Calculated properties

| formula | symmetry | case | functional | remark | result | experiment |
|---|---|---|---|---|---|---|
| Sn7C | P-43m | - | DFT-PBE | - | lowest optical phonon at the zone centre (negative if imaginary) 37.39 cm⁻¹ | - |
| MoO2 | I41md | - | DFT-PBE | - | density 6.295 g/cm³; mean distance to the nearest neighbour 1.981 Å; lattice constant a 6.966 Å; lattice constant c 5.565 Å; mean distance from the Mo site to its 6 nearest neighbours 2.027 Å | MoO2 (tugarinovite, P21/c): density = 6.46 g/cm³ |
| PbCdSSe | R3m | biaxially strained by +3% in the (0001) plane, cell otherwise fixed | vdW-DF-C09 | - | hole mass (harmonic mean over directions) 0.549 m_e; energy relative to the unstrained cell 17.63 meV/atom; mean in-plane stress, positive in tension 3.581 GPa | - |
| Cd4HgS5 | P3m1 | P3m1 order with 10% unlike pairs | PW91 | doubtful: it includes the strain energy of another functional's geometry | energy relative to the P3m1 order with 20% unlike pairs -0.237 meV/atom | - |
| D023 HfAl3 | I4/mmm | - | DFT-PBEsol | - | volume 16.8 Å³ per atom | - |
| ZrAlB4 | Pmmm | - | DFT-r2SCAN | - | density of states within about 0.2 eV of the Fermi level 0.146 states/eV per atom | - |
| CoPd6Si | P4/mmm | - | DFT-PBE | - | density of states within about 0.4 eV of the Fermi level 1.003 states/eV per atom; largest spin moment on one atom 2.118 μB | - |
| ReO3-type ScF3 | - | - | DFT-PBE | - | lowest optical phonon at the zone centre (negative if imaginary) 129.6 cm⁻¹; mean electronic relative permittivity 2.230; long-wavelength refractive index (mean over directions) 1.493; birefringence (extraordinary less ordinary index) 0.000 | refractive index = 1.401 (at 589 nm, only one index listed) |